Calculated properties

According to rev-vdW-DF2, AlCNi3 [Pm-3m] (+3% uniaxial strain along [110]) has a calculated band gap of 0.0 eV.

At the HSE06@PBE level, Ge1 O8 Si3 [C2/m] shows a calculated band gap of 5.9 eV.